DFT results

Within r2SCAN meta-GGA, Cu4YP2 in #136 is found to have an intensity reflection coefficient at 450 nm of 51 %, an intensity reflection coefficient at 550 nm of 44 %, an intensity reflection coefficient at 633 nm of 41 % and an intensity reflection coefficient at 650 nm of 43 %.

Ni2Y3Ge3 in #63 was studied in r2SCAN meta-GGA, where its intensity reflection coefficient at 450 nm equals 41 %, its intensity reflection coefficient at 550 nm equals 45 %, its intensity reflection coefficient at 633 nm equals 45 % and its intensity reflection coefficient at 650 nm equals 46 %.

Within r2SCAN meta-GGA, SrRhAl3 in P4/nmm is found to have an intensity reflection coefficient at 450 nm of 52 %, an intensity reflection coefficient at 550 nm of 57 %, an intensity reflection coefficient at 633 nm of 55 % and an intensity reflection coefficient at 650 nm of 55 %.

Within r2SCAN meta-GGA, ZrCu9In2 in R-3m is found to have an intensity reflection coefficient at 450 nm of 58 %, an intensity reflection coefficient at 550 nm of 67 %, an intensity reflection coefficient at 633 nm of 67 % and an intensity reflection coefficient at 650 nm of 67 %.

Au2Mg2SrGe2 in #166 was studied in r2SCAN meta-GGA, where its intensity reflection coefficient at 450 nm equals 36 %, its intensity reflection coefficient at 550 nm equals 39 %, its intensity reflection coefficient at 633 nm equals 39 % and its intensity reflection coefficient at 650 nm equals 38 %.

Sn3Pt4ScLa2 in #115 was studied in r2SCAN meta-GGA, where its intensity reflection coefficient at 450 nm equals 38 %, its intensity reflection coefficient at 550 nm equals 44 %, its intensity reflection coefficient at 633 nm equals 47 % and its intensity reflection coefficient at 650 nm equals 47 %.

Cu5Pd12Sr2 in #166 was studied in r2SCAN meta-GGA, where its intensity reflection coefficient at 450 nm equals 50 %, its intensity reflection coefficient at 550 nm equals 51 %, its intensity reflection coefficient at 633 nm equals 55 % and its intensity reflection coefficient at 650 nm equals 56 %.

Within r2SCAN meta-GGA, AlIn2Zr in #123 is found to have an intensity reflection coefficient at 450 nm of 56 %, an intensity reflection coefficient at 550 nm of 54 %, an intensity reflection coefficient at 633 nm of 53 % and an intensity reflection coefficient at 650 nm of 52 %.

Within r2SCAN meta-GGA, Au4AlSn in C2/m is found to have an intensity reflection coefficient at 450 nm of 68 %, an intensity reflection coefficient at 550 nm of 71 %, an intensity reflection coefficient at 633 nm of 72 % and an intensity reflection coefficient at 650 nm of 72 %.

Within r2SCAN meta-GGA, In3AgLa2 in #156 is found to have an intensity reflection coefficient at 450 nm of 52 %, an intensity reflection coefficient at 550 nm of 61 %, an intensity reflection coefficient at 633 nm of 57 % and an intensity reflection coefficient at 650 nm of 57 %.

Ca5Sb3O in I4/mcm was studied in r2SCAN+rVV10, where its intensity reflection coefficient at 450 nm equals 35 %, its intensity reflection coefficient at 550 nm equals 25 %, its intensity reflection coefficient at 633 nm equals 30 % and its intensity reflection coefficient at 650 nm equals 30 %.

Within r2SCAN meta-GGA, Zn15Cu2Sc2 in #166 is found to have an intensity reflection coefficient at 450 nm of 55 %, an intensity reflection coefficient at 550 nm of 51 %, an intensity reflection coefficient at 633 nm of 53 % and an intensity reflection coefficient at 650 nm of 54 %.

Sn3Ca2Sr5N2 in #65 was studied in r2SCAN meta-GGA, where its intensity reflection coefficient at 450 nm equals 36 %, its intensity reflection coefficient at 550 nm equals 38 %, its intensity reflection coefficient at 633 nm equals 36 % and its intensity reflection coefficient at 650 nm equals 37 %.

Within r2SCAN meta-GGA, La5MgS8 in I-4 is found to have an intensity reflection coefficient at 450 nm of 25 %, an intensity reflection coefficient at 550 nm of 21 %, an intensity reflection coefficient at 633 nm of 20 % and an intensity reflection coefficient at 650 nm of 20 %.

Within r2SCAN meta-GGA, BiAu7Ba2 in #115 is found to have an intensity reflection coefficient at 450 nm of 44 %, an intensity reflection coefficient at 550 nm of 51 %, an intensity reflection coefficient at 633 nm of 57 % and an intensity reflection coefficient at 650 nm of 59 %.

Within r2SCAN meta-GGA, LaTiIr2Zn in I-4m2 is found to have an intensity reflection coefficient at 450 nm of 54 %, an intensity reflection coefficient at 550 nm of 52 %, an intensity reflection coefficient at 633 nm of 55 % and an intensity reflection coefficient at 650 nm of 53 %.

Within r2SCAN+rVV10, Rh2Ba2GeSi in #99 is found to have an intensity reflection coefficient at 450 nm of 36 %, an intensity reflection coefficient at 550 nm of 34 %, an intensity reflection coefficient at 633 nm of 44 % and an intensity reflection coefficient at 650 nm of 46 %.

Ga5Ni2Sc5 in #12 was studied in r2SCAN meta-GGA, where its intensity reflection coefficient at 450 nm equals 51 %, its intensity reflection coefficient at 550 nm equals 52 %, its intensity reflection coefficient at 633 nm equals 50 % and its intensity reflection coefficient at 650 nm equals 50 %.

AgCa2SrN in #123 was studied in r2SCAN+rVV10, where its intensity reflection coefficient at 450 nm equals 34 %, its intensity reflection coefficient at 550 nm equals 21 %, its intensity reflection coefficient at 633 nm equals 18 % and its intensity reflection coefficient at 650 nm equals 17 %.

Within r2SCAN meta-GGA, TiNbCAs in P-6m2 is found to have an intensity reflection coefficient at 450 nm of 50 %, an intensity reflection coefficient at 550 nm of 47 %, an intensity reflection coefficient at 633 nm of 54 % and an intensity reflection coefficient at 650 nm of 54 %.

Al2CuPtLa in #129 was studied in r2SCAN meta-GGA, where its intensity reflection coefficient at 450 nm equals 50 %, its intensity reflection coefficient at 550 nm equals 57 %, its intensity reflection coefficient at 633 nm equals 65 % and its intensity reflection coefficient at 650 nm equals 67 %.

Within r2SCAN meta-GGA, Sn3GaPd in #12 is found to have an intensity reflection coefficient at 450 nm of 73 %, an intensity reflection coefficient at 550 nm of 74 %, an intensity reflection coefficient at 633 nm of 73 % and an intensity reflection coefficient at 650 nm of 73 %.

Within r2SCAN meta-GGA, Zn5HfSc2 in #139 is found to have an intensity reflection coefficient at 450 nm of 50 %, an intensity reflection coefficient at 550 nm of 53 %, an intensity reflection coefficient at 633 nm of 54 % and an intensity reflection coefficient at 650 nm of 54 %.

IrRuCoTa in #47 was studied in r2SCAN meta-GGA, where its intensity reflection coefficient at 450 nm equals 60 %, its intensity reflection coefficient at 550 nm equals 59 %, its intensity reflection coefficient at 633 nm equals 58 % and its intensity reflection coefficient at 650 nm equals 57 %.

Within r2SCAN meta-GGA, Ni4Ca2GeP3 in #115 is found to have an intensity reflection coefficient at 450 nm of 35 %, an intensity reflection coefficient at 550 nm of 48 %, an intensity reflection coefficient at 633 nm of 55 % and an intensity reflection coefficient at 650 nm of 56 %.

Mo3Cu2YbO12 in #11 was studied in r2SCAN+U, where its intensity reflection coefficient at 450 nm equals 17 %, its intensity reflection coefficient at 550 nm equals 15 %, its intensity reflection coefficient at 633 nm equals 18 % and its intensity reflection coefficient at 650 nm equals 18 %.

Hf2ScB6 in #191 was studied in r2SCAN meta-GGA, where its intensity reflection coefficient at 450 nm equals 48 %, its intensity reflection coefficient at 550 nm equals 43 %, its intensity reflection coefficient at 633 nm equals 42 % and its intensity reflection coefficient at 650 nm equals 42 %.

Rh3In2S2 in R-3m was studied in r2SCAN meta-GGA, where its intensity reflection coefficient at 450 nm equals 42 %, its intensity reflection coefficient at 550 nm equals 46 %, its intensity reflection coefficient at 633 nm equals 52 % and its intensity reflection coefficient at 650 nm equals 53 %.

Within r2SCAN meta-GGA, Mg2Au9Zn in P4/mmm is found to have an intensity reflection coefficient at 450 nm of 51 %, an intensity reflection coefficient at 550 nm of 58 %, an intensity reflection coefficient at 633 nm of 74 % and an intensity reflection coefficient at 650 nm of 78 %.

Within r2SCAN meta-GGA, Mn6Ga2C in P4/mmm is found to have an intensity reflection coefficient at 450 nm of 45 %, an intensity reflection coefficient at 550 nm of 50 %, an intensity reflection coefficient at 633 nm of 48 % and an intensity reflection coefficient at 650 nm of 48 %.

Within r2SCAN meta-GGA, ZnCuPd in #11 is found to have an intensity reflection coefficient at 450 nm of 55 %, an intensity reflection coefficient at 550 nm of 61 %, an intensity reflection coefficient at 633 nm of 62 % and an intensity reflection coefficient at 650 nm of 63 %.

Within r2SCAN meta-GGA, YGe in #62 is found to have an intensity reflection coefficient at 450 nm of 46 %, an intensity reflection coefficient at 550 nm of 44 %, an intensity reflection coefficient at 633 nm of 40 % and an intensity reflection coefficient at 650 nm of 40 %.